Simulation summary

V6NiSi (space group Pm-3) was studied in SevenNet-l3i5 (machine-learned potential), where its bulk modulus equals 183 GPa.